First-principles data

Within r2SCAN, Sc3In5TaO14 in P321 is found to have a total magnetic moment per atom of 0.0 μB per atom.
Within HSE06, colquiriite-type FeCaLiF6 (remark: the magnetic order is undecided) is found to have a total magnetic moment per atom of 0.0 μB per atom.